DFT results

When Hf$_2$SnGeO$_8$ (No. 119) is calculated with HSE (remark: doubtful: it includes the strain energy of another functional's geometry), the HfGeO$_4$–HfSnO$_4$ mixing energy (I41/amd endmembers as reference) is 10.11 meV per atom.